| formula | space group | method | result |
|---|---|---|---|
| SrSc2S3 | P-3m1 | DFT (r2SCAN) | quadrupole coupling size (Sc) 1.35 MHz; highest NQR line (Sc) 0.289 MHz |
| MgNiAu₂O₆ | #15 | r²SCAN+U | quadrupole coupling size (Ni) 6.75 MHz; highest NQR line (Ni) 3.49 MHz |